Calculated properties

*Si2H6 → *SiH3SiH2 + *H on N(CH3)2*-precovered Mo(110), 4.5 N(CH3)2* nm⁻², 1.12 nm² cell by r2SCAN+rVV10//rev-vdW-DF2 (remark: the same calculation in rev-vdW-DF2 missed its lab check on clean surfaces' barriers; the saddle is mainly another motion than the bond's breaking) → energy of the transition state relative to the gas-phase reactant 0.51 eV